First-principles data

GGA-PBE run on NaMn3O6 in P1 finished: density = 4.16 g/cm³, energy above competing phases = 45 meV/atom, cohesive energy = 4.86 eV/atom
r2SCAN+rVV10 run on Cs2LiRuBr6 in #164 finished: density = 4.69 g/cm³, energy above competing phases = -11 meV/atom, cohesive energy = 3.26 eV/atom
GGA-PBE run on Y2CdO4 in #227 finished: density = 5.33 g/cm³, energy above competing phases = 56 meV/atom, cohesive energy = 5.87 eV/atom
r2SCAN+U run on MgFeO2 in #15 finished: density = 4.75 g/cm³
r2SCAN+U run on LiCoFe4O8 in #8 finished: density = 4.72 g/cm³
r²SCAN run on Cu2FeHfS4 in #7 finished: density = 5.38 g/cm³, cohesive energy = 4.66 eV/atom, states at Fermi level = 0.344 per eV per atom
r2SCAN+U run on BaCo4TiO7 in #216 finished: density = 5.52 g/cm³, energy above competing phases = 53 meV/atom
r²SCAN run on Ba6V2W2O17 in #166 finished: density = 6.24 g/cm³, energy above competing phases = 4 meV/atom, cohesive energy = 6.19 eV/atom
r²SCAN run on Y4RuCd in F-43m finished: density = 5.99 g/cm³, energy above competing phases = 1 meV/atom, cohesive energy = 4.30 eV/atom, states at Fermi level = 0.85 per eV per atom
r²SCAN run on ScCuAg in #129 finished: density = 7.16 g/cm³, energy above competing phases = 19 meV/atom, cohesive energy = 3.85 eV/atom, states at Fermi level = 0.34 per eV per atom
r2SCAN+U run on Sr2FeSbO6 in #65 finished: density = 5.93 g/cm³, energy above competing phases = 36 meV/atom
r²SCAN run on K3CuO2I in #11 finished: density = 2.73 g/cm³, energy above competing phases = 116 meV/atom, cohesive energy = 3.15 eV/atom